First-principles data

## CrNiAl2 (space group P4/mmm)
r2SCAN results
first-neighbor distance r(Cr–Al): 2.57 Å
first-neighbor distance r(Ni–Al): 2.57 Å